* pristine W(110), reaction [C4H9S]* + SiH2I2 → I* + [C4H9S]SiH2I at a full inhibitor layer of butanethiol (bound by BuSH → C4H9S* + ½ H2; 6.1 per nm²), supercell area 1.48 nm², p$_{gas}$ = 10 Pa: transition-state theory on r2SCAN+rVV10 (remark: not checked against measurements; a higher saddle may lie on the way; from a constrained structure, not a true saddle; the top is only an upper limit; the top may be a constrained point on the way into the layer; with estimated vibrations) log10 of the frequency factor for reaction of the adsorbed molecule in s⁻¹ at 400 °C 12.9
* TiN(100) (clean surface), reaction [CH3O]* + Mo(cht)(CO)3 → [CH3O]Mo(cht)(CO)2* + CO (Mo(cht)(CO)3 = tricarbonyl(cycloheptatriene)molybdenum) at a full inhibitor layer of trimethoxy(propyl)silane (bound by Si(nPr)(OMe)3 → SiC5H13O2* + CH3O*; 1.7 per nm²), supercell area 1.78 nm², p$_{gas}$ = 10 Pa: transition-state theory on r2SCAN+rVV10 (remark: not checked against measurements; a spectator ligand has slipped on or left its metal; an unconfirmed saddle; with estimated vibrations) log10 of the frequency factor for reaction of the adsorbed molecule in s⁻¹ at 250 °C 13.1, log10(k/s⁻¹) from the adsorbed state at 250 °C -6.7